According to r2SCAN with a full core hole, an O atom (of a hydroxyl; neighbours Zn at 1.95 Å (which has 4 O), In at 2.11 Å (6 O), In at 2.41 Å (6 O); H at 0.979 Å; 0.98 Å from the defect) at interstitial H (charge +1; as a hydroxyl; nearest metals Zn at 2.3 Å, Zn at 2.5 Å, In at 2.5 Å, In at 2.6 Å and In at 2.8 Å) in InGaZnO4 in the amorphous state (1 eV broadening, energies calibrated against the measured ZnO peak) (remark: not checked against measurements; a learned potential made the glass) has an O K-edge absorption intensity at the top of peak 1 of 3 (as a cross section) of 1.24 Mb, a X-ray absorption cross-section σ at the 2nd of 3 O K-edge peaks of 0.89 Mb and a maximum cross-section of the 3rd of 3 peaks in the O K-edge absorption spectrum of 0.58 Mb.
According to r2SCAN+rVV10, the etch step (*O)3SiF + CF2(g) → (*O)2SiF-CF2-*O (CF2 inserting into the Si-O back bond) on amorphous SiO2 surface bearing 4.1 OH per square nanometer (at a site with one Si that starts bonded to F at 1.56, O at 1.61, O at 1.62 and O at 1.63 Å, whose 1.61 Å bond breaks, 1.45 nm² cell) (remark: one patch of a glass that a learned potential made; one site of one small amorphous model; the surface is metastable, as it has a lower form) has a change in zero-point energy from the adsorbed reactant to the transition state of 0.03 eV, a ΔZPE (separated reactants → TS) of 0.08 eV, a ZPE correction to E_ads (before reaction) of 0.04 eV and a ZPE correction to the reaction energy (separated reactants → product) of 0.11 eV.
According to rev-vdW-DF2, the SiO/Rh(211) adsorption system has a d(O_ads–Rh_surf), shortest of 2.15 angstrom, a d(Si_ads–Rh_surf), shortest of 2.42 angstrom and an oxygen–silicon bond length in the adsorbate of 1.62 angstrom.
According to RPBE//rev-vdW-DF2, the reaction MoO2(acac)2* → MoO(acac)2* + O* on Mo(110) precovered with 9.1 H per nm² (1.75 nm² cell, acac: acetylacetonate) (remark: the barrier may be too high, as the path starts above the reactants' lowest state; only an estimate, as no saddle converged; it binds differently on the clean surface) has a difference in gas-referenced transition-state energy between the covered and clean surfaces (covered − clean) of 0.87 eV.
At the HISS level, F on O's site in amorphous In-Ga-Zn oxide (In:Ga:Zn = 1:3:6) (at an O site originally bonded to Ga at 1.82 Å, Ga at 1.90 Å, Zn at 2.02 Å, Fermi level at the conduction band minimum, against ½F2 and ½O2) (remark: a learned potential made the glass; not checked against measurements; one site in one model; a lower form of another sort isn't counted) shows an energy of formation for charge state -1 of -0.04 eV.
According to LDA on r2SCAN+rVV10 geometries, a free-standing rutile (P42/mnm) GeO2(110) slab with 4 cation layers (2×1 lateral supercell (A = 36 Å²), top and bottom surfaces each carrying 1 NH3) (remark: not checked against measurements; sensitive to the arrangement of H) has a vacuum-level difference ΔE_vac between the two sides (absolute value) of 0.00 eV.
According to optB88-vdW//r2SCAN+rVV10, the reaction Ru(EtCp)2 → C14H17Ru* + H* (by C-H scission; Ru(EtCp)2 = bis(ethylcyclopentadienyl)ruthenium) at a full inhibitor layer of pyrrole (bound by pyrrole → C4H4N* + ½ H2; 4.0 per nm²) on pristine Cu(111) (A = 1.48 nm² per cell) (remark: not checked against measurements) has a TS energy relative to separated reactants of 0.72 eV, a ΔE‡ (from the adsorbed state) of 1.96 eV and an inhibitor-induced shift in transition-state energy (inhibited minus uninhibited surface, each at its best site) of 0.54 eV.
At the r2SCAN+rVV10 level, the reaction Sc-O + H2O → Sc-OH + H-O of one molecule with one Sc-O bond in Sc2O3 in the amorphous state (at one 2.11 Å bond picked for a low transition state and for a low product, with the attacked Sc bonded to 6 O, and the leaving O to 4 Sc at angles of 101°, 104° and 113° to the bond, in the product) (remark: a learned potential made the glass; other bonds change too; the attacked bond doesn't fully break) shows a d(Sc–O) between the attacked and leaving atoms of 2.23 angstrom, an interatomic distance from the attacked Sc center to the O of the reacting molecule of 2.12 angstrom, a distance between the O of the molecule and the transferred H of 3.21 angstrom and an interatomic distance between the departing O and the migrating H of 1.04 angstrom.